First-principles data

Calculations on La6Sb2PTe3 (C2/m) with r2SCAN+rVV10 yield a D(EF) with spin-orbit interaction of 0.41 per eV per atom.